Task: estimate the PBE result for Be3ZnO4(110) surface in Amm2, #38 (3.9 Å slab).
Answer: ionization energy 6.8 eV

Q: What does PBE give for V_O[0] in Ti2N2O in Cmc21, #36 (supercell of 30 atoms)?
A: The average nearest-neighbor outward relaxation at the defect site is -0.082 Å and the largest displacement of a host atom is 0.200 Å.

Task: estimate the HSEsol result for ordered Hg0.5Cd0.5Se(11-20) surface in P3m1, #156 (4.4 Å slab).
Answer: calculated minimum vertical band gap 2.513 eV

Q: What does PBEsol give for a sheet of SnSeTe?
A: The lattice parameter a is 3.907 Å and the thickness between the outermost atoms is 3.388 Å.

Task: estimate the PBEsol result for TiSiN2O in Cc, #9 (remark: doubtful).
Answer: hole effective mass (harmonic mean over directions) 2.220 m_0

Task: estimate the MACE-MPA-0+D3(BJ) (machine-learned potential) result for SnPtS2Se2 in Pm.
Answer: compression modulus 44 GPa

Task: estimate the PBE+D3(BJ) result for a 2D sheet of ordered W0.25Mo0.75S2 in Cm, #8 (1-layer).
Answer: heat of formation -0.9 eV atom⁻¹

Q: What does HSEsol give for ordered Sn0.2Ge0.8Te(010) surface in Cm, #8 (8.4 Å slab)?
A: The electron affinity (EA) is 4.0 eV.

Task: estimate the vdW-DF-C09 result for Cu2Bi2Al2S3Cl8 in P63/m, #176.
Answer: hole effective mass (harmonic mean over directions) 0.466 m_0

Task: estimate the r2SCAN result for TiTaAlC in P-3m1, #164.
Answer: lattice parameter a 3.068 Å and lattice parameter c 13.84 Å

Task: estimate the LDA result for a 2D sheet of indium monosulfide in P63/mmc, #194 (1-layer).
Answer: calculated minimum vertical band gap 1.800 eV
In the lab, bulk InS (β, orthorhombic) shows a smallest direct gap of 2.58 eV.

Task: estimate the SevenNet-l3i5+D3(BJ) (machine-learned potential) result for ordered In0.25Ga0.25Al0.5N in P1, #1.
Answer: ΔE_mix vs. Cm GaAlN2 and Cm InAlN2 14.10 meV per atom

Task: estimate the PBE result for ordered Cd0.4Zn0.6Se0.8Te0.2 in Imm2, #44.
Answer: compression modulus 49 GPa

Q: What does LDA give for a 2D sheet of NbSeTe in P63mc, #186 (5-layer)?
A: The average DOS within approximately ±0.2 eV of the Fermi level is 1.026 states/eV per atom.

Task: estimate the PBE result for TaVO4 in Cmmm, #65.
Answer: average DOS within approximately ±0.2 eV of the Fermi level 0.517 states/eV per atom, degree of spin polarisation around EF 94.60 % and largest atomic spin magnetic moment 1.755 Bohr magnetons

Q: What does PET-OMat-S (machine-learned potential) give for Rb2PdC2(11-20) surface in P-3m1, #164 (5.5 Å slab)?
A: The E_surf is 0.2 J m⁻².